1. rock salt niobium monocarbide in Fm$\bar{3}$m: DFT (r2SCAN) electronic density of states near the Fermi level (within about 0.2 eV) 0.363 states/eV per atom, average band velocity magnitude at E$_F$ 8.254 10⁵ m/s
2. C2 Ge1 Si2 Sn1 in Cm, +1.5% uniaxial strain along [010], other dimensions held: SCAN electronic density of states near the Fermi level (within about 0.2 eV) 0.031 states/eV per atom
3. cubic PbVO3 in Pm-3m: DFT (r2SCAN) electronic density of states near the Fermi level (within about 0.2 eV) 0.302 states/eV per atom, spin polarization ratio near the Fermi energy 99.89 %, max. atomic spin moment m$_s$ 1.070 μB
4. MoAg intermetallic in Cmmm, -2.4% biaxial strain in the (100) plane: DFT (r2SCAN) electronic density of states near the Fermi level (within about 0.2 eV) 0.665 states/eV per atom, average band velocity magnitude at E$_F$ 6.016 10⁵ m/s, ⟨σ$_∥$⟩ (tension positive) -1.183 GPa